r2SCAN gives the Nb4ZnSi(101) surface (space group P4/mcc) (7.8 Å thin film) a density of states within about 0.2 eV of the Fermi level of 0.810 states/eV per atom. HISS gives the Sc5Bi(010) surface (space group Cmmm) (7.0 Å thin film) a density of states within about 0.2 eV of the Fermi level of 1.436 states/eV per atom. r2SCAN gives LaY4 (space group R-3m) a density of states within about 0.2 eV of the Fermi level of 1.525 states/eV per atom. r2SCAN predicts that the LaRhBN(001) surface (space group P4/nmm) (22.4 Å thin film) has a density of states within about 0.2 eV of the Fermi level of 0.223 states/eV per atom.